Calculated properties

Q: What does PET-OMat-S (machine-learned potential) give for NaYIn$_{2}$Br$_{6}$ (space group No. 146)?
A: The C44 is 6.69 GPa, the Poisson's ratio (Voigt–Reuss–Hill average) is 0.328, the v$_{L}$ (polycrystal) is 2.353 km/s, the transverse sound velocity v$_{t}$ of the polycrystalline aggregate is 1.190 km/s and the Θ$_{D}$ (elastic) is 120.0 K.

Task: estimate the SevenNet-0 (machine-learned potential) result for CaLuSeS (space group P4mm).
Answer: C44 24.37 GPa, Poisson's ratio (Voigt–Reuss–Hill average) 0.295, v$_{L}$ (polycrystal) 4.349 km/s, transverse sound velocity v$_{t}$ of the polycrystalline aggregate 2.345 km/s and Θ$_{D}$ (elastic) 275.1 K

Task: estimate the PET-OMat-S (machine-learned potential) result for CrZr2NbN4 (space group I-4m2).
Answer: C44 68.66 GPa, Poisson's ratio (Voigt–Reuss–Hill average) 0.325, v$_{L}$ (polycrystal) 7.529 km/s, transverse sound velocity v$_{t}$ of the polycrystalline aggregate 3.831 km/s and Θ$_{D}$ (elastic) 571.2 K

Task: estimate the DFT-PBEsol result for CrFe2Ni9 (space group P4/mmm).
Answer: C44 153.8 GPa, Poisson's ratio (Voigt–Reuss–Hill average) 0.286, v$_{L}$ (polycrystal) 6.479 km/s, transverse sound velocity v$_{t}$ of the polycrystalline aggregate 3.546 km/s and Θ$_{D}$ (elastic) 535.5 K

Q: What does PET-OMat-S (machine-learned potential) give for TaCu$_{2}$In (space group No. 123)?
A: The C44 is 74.46 GPa, the Poisson's ratio (Voigt–Reuss–Hill average) is 0.319, the v$_{L}$ (polycrystal) is 4.095 km/s, the transverse sound velocity v$_{t}$ of the polycrystalline aggregate is 2.113 km/s and the Θ$_{D}$ (elastic) is 279.9 K.

Q: What does PET-OMat-S (machine-learned potential) give for TiAg4Cu5 (space group P3m1)?
A: The C44 is 26.88 GPa, the Poisson's ratio (Voigt–Reuss–Hill average) is 0.387, the v$_{L}$ (polycrystal) is 4.050 km/s, the transverse sound velocity v$_{t}$ of the polycrystalline aggregate is 1.738 km/s and the Θ$_{D}$ (elastic) is 237.6 K.

Q: What does PET-OMat-S (machine-learned potential) give for Y$_{3}$Cu$_{2}$Au (space group No. 123)?
A: The C44 is 34.68 GPa, the Poisson's ratio (Voigt–Reuss–Hill average) is 0.317, the v$_{L}$ (polycrystal) is 3.889 km/s, the transverse sound velocity v$_{t}$ of the polycrystalline aggregate is 2.013 km/s and the Θ$_{D}$ (elastic) is 240.3 K.

Task: estimate the MACE-MPA-0 (machine-learned potential) result for MgNi5 (space group P-62m).
Answer: C44 53.92 GPa, Poisson's ratio (Voigt–Reuss–Hill average) 0.292, v$_{L}$ (polycrystal) 5.076 km/s, transverse sound velocity v$_{t}$ of the polycrystalline aggregate 2.749 km/s and Θ$_{D}$ (elastic) 400.4 K

Task: estimate the MACE-MPA-0 (machine-learned potential) result for MoNi$_{9}$Sb$_{2}$ (space group No. 123).
Answer: C44 73.01 GPa, Poisson's ratio (Voigt–Reuss–Hill average) 0.324, v$_{L}$ (polycrystal) 5.225 km/s, transverse sound velocity v$_{t}$ of the polycrystalline aggregate 2.664 km/s and Θ$_{D}$ (elastic) 381.4 K

Q: What does SevenNet-l3i5 (machine-learned potential) give for Ba$_{3}$NiN$_{2}$O (space group No. 123)?
A: The C44 is 16.13 GPa, the Poisson's ratio (Voigt–Reuss–Hill average) is 0.330, the v$_{L}$ (polycrystal) is 3.946 km/s, the transverse sound velocity v$_{t}$ of the polycrystalline aggregate is 1.989 km/s and the Θ$_{D}$ (elastic) is 236.3 K.

Q: What does SevenNet-0 (machine-learned potential) give for TlCoCrO6 (space group P312)?
A: The C44 is 13.04 GPa, the Poisson's ratio (Voigt–Reuss–Hill average) is 0.411, the v$_{L}$ (polycrystal) is 4.331 km/s, the transverse sound velocity v$_{t}$ of the polycrystalline aggregate is 1.682 km/s and the Θ$_{D}$ (elastic) is 252.2 K.

Q: What does PET-OMAD-S (machine-learned potential) give for NbPt$_{5}$Pd$_{2}$ (space group No. 139)?
A: The C44 is 98.99 GPa, the Poisson's ratio (Voigt–Reuss–Hill average) is 0.345, the v$_{L}$ (polycrystal) is 4.417 km/s, the transverse sound velocity v$_{t}$ of the polycrystalline aggregate is 2.147 km/s and the Θ$_{D}$ (elastic) is 290.7 K.

Task: estimate the PET-OMAD-S (machine-learned potential) result for RbMgAs (space group No. 129).
Answer: C44 12.16 GPa, Poisson's ratio (Voigt–Reuss–Hill average) 0.227, v$_{L}$ (polycrystal) 3.603 km/s, transverse sound velocity v$_{t}$ of the polycrystalline aggregate 2.140 km/s and Θ$_{D}$ (elastic) 232.2 K

Task: estimate the PET-OMat-S (machine-learned potential) result for Sc$_{2}$V$_{2}$SiGe (space group No. 107).
Answer: C44 70.63 GPa and Poisson's ratio (Voigt–Reuss–Hill average) 0.304

Q: What does PET-OMat-S (machine-learned potential) give for Ca2SSe (space group I-42d)?
A: The C44 is 9.35 GPa, the Poisson's ratio (Voigt–Reuss–Hill average) is 0.434, the v$_{L}$ (polycrystal) is 4.261 km/s, the transverse sound velocity v$_{t}$ of the polycrystalline aggregate is 1.454 km/s and the Θ$_{D}$ (elastic) is 152.7 K.

Q: What does MACE-MPA-0 (machine-learned potential) give for Ta$_{4}$Pd (space group No. 87)?
A: The C44 is 65.36 GPa, the Poisson's ratio (Voigt–Reuss–Hill average) is 0.391, the v$_{L}$ (polycrystal) is 4.272 km/s, the transverse sound velocity v$_{t}$ of the polycrystalline aggregate is 1.805 km/s and the Θ$_{D}$ (elastic) is 233.7 K.

Task: estimate the MACE-MPA-0 (machine-learned potential) result for Ta3WB3 (space group R3m).
Answer: C44 41.27 GPa, Poisson's ratio (Voigt–Reuss–Hill average) 0.371, v$_{L}$ (polycrystal) 4.926 km/s, transverse sound velocity v$_{t}$ of the polycrystalline aggregate 2.233 km/s and Θ$_{D}$ (elastic) 320.4 K

Q: What does MACE-MPA-0 (machine-learned potential) give for CrRhAu (space group P4/nmm) (remark: not the ground state)?
A: The C44 is 49.27 GPa, the Poisson's ratio (Voigt–Reuss–Hill average) is 0.345, the v$_{L}$ (polycrystal) is 4.118 km/s, the transverse sound velocity v$_{t}$ of the polycrystalline aggregate is 2.001 km/s and the Θ$_{D}$ (elastic) is 268.5 K.

Task: estimate the MACE-MPA-0 (machine-learned potential) result for Co$_{3}$IrNi$_{4}$ (space group No. 123).
Answer: C44 144.6 GPa, Poisson's ratio (Voigt–Reuss–Hill average) 0.289, v$_{L}$ (polycrystal) 6.020 km/s, transverse sound velocity v$_{t}$ of the polycrystalline aggregate 3.277 km/s and Θ$_{D}$ (elastic) 481.2 K

Q: What does PET-OMat-S (machine-learned potential) give for FePdPt2Ni4 (space group P-4m2)?
A: The C44 is 99.86 GPa, the Poisson's ratio (Voigt–Reuss–Hill average) is 0.305, the v$_{L}$ (polycrystal) is 4.685 km/s, the transverse sound velocity v$_{t}$ of the polycrystalline aggregate is 2.481 km/s and the Θ$_{D}$ (elastic) is 352.9 K.

Q: What does vdW-DF-C09 give for LuGaO$_{3}$ (space group No. 221)?
A: The C44 is 97.08 GPa, the Poisson's ratio (Voigt–Reuss–Hill average) is 0.272, the v$_{L}$ (polycrystal) is 6.170 km/s, the transverse sound velocity v$_{t}$ of the polycrystalline aggregate is 3.455 km/s and the Θ$_{D}$ (elastic) is 516.5 K.

In the lab, K2MnF4 (I4/mmm) shows an ordered moment of 4.54 μB (K2NiF4 type, single crystal, for Mn, 4.2 K, neutron scattering).
Task: estimate the DFT-r2SCAN result for K2NiF4-type dipotassium manganese tetrafluoride.
Answer: C44 14.06 GPa, maximum site-projected spin moment 4.607 μB, Poisson's ratio (Voigt–Reuss–Hill average) 0.319, v$_{L}$ (polycrystal) 5.053 km/s, transverse sound velocity v$_{t}$ of the polycrystalline aggregate 2.606 km/s and Θ$_{D}$ (elastic) 342.4 K

Q: What does PET-OMAD-S (machine-learned potential) give for HgAl2Te4 (space group P-42m)?
A: The C44 is 16.95 GPa, the Poisson's ratio (Voigt–Reuss–Hill average) is 0.298, the v$_{L}$ (polycrystal) is 2.986 km/s, the transverse sound velocity v$_{t}$ of the polycrystalline aggregate is 1.600 km/s and the Θ$_{D}$ (elastic) is 168.2 K.

Task: estimate the PET-OMAD-S (machine-learned potential) result for YLuSn (space group No. 129).
Answer: C44 27.58 GPa, Poisson's ratio (Voigt–Reuss–Hill average) 0.281, v$_{L}$ (polycrystal) 3.575 km/s, transverse sound velocity v$_{t}$ of the polycrystalline aggregate 1.972 km/s and Θ$_{D}$ (elastic) 218.3 K